Compound, Symmetry, System, Theory, Computed lowest direct band-gap energy E_dir [eV]
Sr2TlAsI2, P-6m2, +2.25% biaxial strain in the (0001) plane, DFT-HSE06, 1.219